First-principles data

crystal & space group & case & theory & result \\
\hline
Mg4GaSn5(101) surface & P4/mmm & 9.9 Å film & HSE06 hybrid DFT & theoretical band gap 0.0 eV \\
Mg2IrAl3 & P63/mmc & (10-10) surface, 4.5 Å film & DFT (PBEsol) & work function 3.9 eV \\
ScTiIr & P-62m & (10-10) surface, 15.0 Å film & r2SCAN meta-GGA & density of states within about 0.2 eV of the Fermi level 1.072 states/eV per atom \\
Mn3FeSn2F12 & C2 & - & DFT (PBEsol) & net magnetic moment 1.1 μB/atom \\